Simulation summary

compound, system, method, remark, result
an antiparallel bilayer of SnSe2 on ZrSe2 sliding from AbC AcB to AbC BaC stacking, "sites lettered from the bottom, anions in capitals, strained to a common lattice", rev-vdW-DF2, not checked against measurements, in-plane lattice constant 3.803 Å; change in electrostatic potential difference across the slab (vacuum above minus vacuum below) -134.1 mV; 2D switchable OOP polarization (half the absolute change in dipole moment per area) 0.594 pC/m
t-HfO2:La (P42/nmc) with 12.5% La on the cation sublattice and 3.12% charge-compensating V_O on the O sublattice, "epitaxially strained to the (111) plane of the polar phase at +2% biaxial strain, in its own lowest-energy orientation, single Hf28La4O62 SQS", r²SCAN+rVV10, "the tetragonal cell is distorted, and is tetragonal only on average", "crystal volume per cation-sublattice site 34.81 Å³; σin-plane, mean (+ tensile, − compressive) 2.6 GPa"
amorphous In-Ga-Zn-O (In:Ga:Zn = 5:1:3), "O atom (bonded to 3 In and 1 Zn; 3.94 Å from the defect) at interstitial H (charge +1; as a hydroxyl; nearest metals Zn at 2.3 Å, In at 2.6 Å, In at 2.7 Å, In at 2.7 Å and Zn at 3.0 Å)", DFT (r2SCAN), such values missed their lab check; a learned potential made the glass, ¹⁷O quadrupolar coupling constant C_Q -2.23 MHz; asymmetry parameter η of the electric field gradient tensor 0.77
breakdown of CHCHCCO already adsorbed on ruthenium (10-15) into CHCHC* and CO*, -, r²SCAN+rVV10//rev-vdW-DF2, the same calculation in rev-vdW-DF2 missed its lab check, Ea from the adsorbed reactant 0.70 eV
amorphous Al2O3 film surface carrying 7.2 fluorine atoms per nm², "ligand transfer F* + Hhfac → hfac* + HF, which hands hfac to a top Al atom (originally bonded to 2 O and 2 F), 1.11 nm² slab cell", rev-vdW-DF2//r²SCAN+rVV10, "r2SCAN+rVV10 missed its lab check on barriers; a lower path may exist; one patch of a glass that a learned potential made; the barrier may be largely the molecule's release from another site; the surface is metastable, as it has a lower form", "E(TS) − E(adsorbed state) 1.17 eV; TS energy relative to separated reactants -0.02 eV; barrier for the reverse step, starting from the adsorbed products 0.44 eV"
La-doped HfO2/SiO2 on Si(001), O atom (bonded to 2 Si at 1.62 to 1.65 Å with an angle of 123°; 2.2 Å into the amorphous SiO2 from the Si/SiO2 interface at the channel's lower face) in a stack, PBEsol ΔSCF on HSE06 geometries, atoms' shifts narrowly missed their lab check; one small model of the interface, ΔEB(O 1s) relative to the average inside the amorphous SiO2 on the upper channel face -0.52 eV; O 1s initial-state shift with respect to the average binding energy in the interior of the amorphous SiO2 on top of the channel -0.31 eV; core-hole relaxation part of the O 1s chemical shift with respect to the interior average of the amorphous SiO2 on the channel's upper surface -0.21 eV
CH3C(N)NH(ads) → CH3C(N)N(ads) + H(ads) on CoAl(110) with mixed Al/Co termination, -, RPBE//rev-vdW-DF2, not checked against measurements, ΔE of reaction with adsorbates at infinite separation -0.17 eV
"SiHCl3 adsorbed on TiN(111), with a full layer of NH in the places of the next N", "coverage 1.08 per nm², intact", r²SCAN+rVV10, an idealized termination, minimum non-bonding separation of adsorbate Cl from surface H 2.81 Å; largest Si-Cl bond length change upon adsorption 0.001 Å; largest Si-H bond length change upon adsorption 0.001 Å